Within r2SCAN + SOC + Boltzmann transport with a constant mean free path, cubic Li2CuSn in F-43m (r2SCAN-relaxed structure) (remark: not checked against measurements) is found to have an orbital contribution to the transverse MR ratio (3-axis avg., B·λ = 100 T·nm) of 0.48 %, an orbital contribution to the transverse MR ratio (3-axis avg., B·λ = 1000 T·nm) of 20 %, an orbital Δρ_∥/ρ_0 averaged over three axes at Bℓ = 100 T·nm of 0.41 % and an orbital Δρ_∥/ρ_0 averaged over three axes at Bℓ = 1000 T·nm of 16 %. Within r2SCAN+rVV10 on rescaled rev-vdW-DF2 geometries, F in place of one Si atom 0.3 Å below the Si-terminated C49-TiSi2(021) surface (axes a < c < b, F relaxes off the site) (remark: the same calculation in rev-vdW-DF2 missed its lab check on pure metals; the real surface would probably be partly covered by its own adatoms) is found to have an incorporation energy of F in place of Si (F supplied by gaseous HF minus ½ H2, displaced atom going to crystalline Si) of -1.07 eV and an impurity segregation energy, E(this site) − E(same site type 5.1 Å deep) of -3.16 eV. Within r2SCAN+rVV10, polar orthorhombic (Pca21) ZrO2 with Sc on 6.25% of the cation sites and F on 3.12% of the anion sites (stress-free, one quasi-random Zr30Sc2O62F2 cell) is found to have a theoretical density of 5.908 g/cm^3 and an effective polar phonon frequency of 309 cm⁻¹. Within HSE06-D3(BJ)//r2SCAN+rVV10, the reaction SiMe3(NMe2) → SiMe3* + NMe2* (dissociative adsorption) on clean monoclinic WO3(001) (1.08 nm² supercell) (remark: not checked against measurements) is found to have a precursor-state adsorption energy before reaction (negative = bound) of -1.04 eV. Within PBEsol on r2SCAN geometries, Si_Ti substitutional defect in amorphous TiSi (averaged over sites) (remark: not checked against measurements; a learned potential made the glass; some hops differ from the host atom's; sites were chosen for an easy hop of the host's atom) is found to have a binding energy to a neighboring Ti vacancy (positive = attractive) of -0.23 eV and a difference in vacancy-mediated diffusion activation energy from Ti self-diffusion, taken as barrier difference less vacancy binding energy of -0.29 eV. Within transition-state theory on RPBE with r2SCAN+rVV10's prefactor, an isolated Cu adatom on Cu(100) (remark: the same calculation in r2SCAN+rVV10 missed its lab check on barriers; the prefactor is assumed, and may be tenfold off) is found to have a surface exchange rate per path for the adatom at 25 °C of 0.36 s⁻¹, a surface exchange rate per path for the adatom at 100 °C of 150 s⁻¹, a surface exchange rate per path for the adatom at 250 °C of 140000 s⁻¹ and a surface exchange rate per path for the adatom at 400 °C of 6.3e+06 s⁻¹. Within rev-vdW-DF2, Zr adsorbed on free-standing monolayer 1T-ZrSe2 (remark: depends on the cell's size; not checked against measurements) is found to have a neutral-defect formation energy with μ_Zr from hcp Zr of 0.47 eV, a formation energy of the neutral defect under Zr-rich conditions of 0.47 eV and a formation energy of the neutral defect under Se-rich conditions of 4.37 eV. the gas-phase reaction WCl4(OH)2 → WCl3(OH)2 + Cl was studied in a collision-limit estimate on ωB97M(2)//PBE0-D3(BJ) (remark: not checked against measurements), where its common logarithm of an upper bound on the high-pressure-limit rate constant in s⁻¹ at 200 °C equals -7.1, its common logarithm of an upper bound on the high-pressure-limit rate constant in s⁻¹ at 300 °C equals -2.9 and its common logarithm of an upper bound on the high-pressure-limit rate constant in s⁻¹ at 400 °C equals 0.2. Within transition-state theory with Eckart tunneling on r2SCAN-D4//ωB97X-D3(BJ), H + InF3 → HF + InF2 (abstraction, gas phase) (remark: overstated, as the saddle lies below the reactants) is found to have a base-10 logarithm of the limiting high-pressure rate constant k_∞ in cm³ molecule⁻¹ s⁻¹ at 100 °C of -8.7, a base-10 logarithm of the limiting high-pressure rate constant k_∞ in cm³ molecule⁻¹ s⁻¹ at 200 °C of -8.7, a base-10 logarithm of the limiting high-pressure rate constant k_∞ in cm³ molecule⁻¹ s⁻¹ at 300 °C of -8.8 and a base-10 logarithm of the limiting high-pressure rate constant k_∞ in cm³ molecule⁻¹ s⁻¹ at 400 °C of -8.9. Within LAK on r2SCAN geometries, an O atom (bonded to 4 In at 2.10 to 2.28 Å) in a-InGaZnO (In:Ga:Zn = 5:1:3) (melt-quench model no. 3, without defects) (remark: such values missed their lab check; a learned potential made the glass) is found to have an electric quadrupole coupling constant C_Q of the O-17 nucleus of -2.78 MHz. the NiPr2 + H⁻ channel of DEA to gaseous HNiPr2 (parent molecule: diisopropylamine) was studied in CCSD(T)//ωB97X-D3(BJ) (remark: not checked against measurements), where its thermochemical reaction threshold ΔE(0 K) equals 3.26 eV. Within r2SCAN+rVV10, the reaction O-H* + MoCp2H2 → O-MoH2(C5H5)* + CpH (MoCp2H2 = bis(cyclopentadienyl)dihydridomolybdenum) on hydroxylated m-ZrO2(-111), bridging OH coverage 4.5 nm⁻² (surface cell area 1.33 nm²) (remark: not checked against measurements) is found to have a ΔE_rxn (separated reactants → adsorbed products) of 0.06 eV, a reaction energy between isolated reactants and isolated products of 0.14 eV and a product desorption energy of 0.07 eV.